Computed values

With r2SCAN, we obtain for ZrSiS₄ (C2/m) a formation energy of -1.2 eV/atom.